Calculated properties

1. gas-phase formation of Si(NH₂)₂(OCH₃)₂ and CH₃OH from Si(NH₂)(OCH₃)₃ and NH₃ by protonolysis: PW6B95-D3(BJ)//ωB97X-D3(BJ) reaction enthalpy at 298 K 44.1 kJ/mol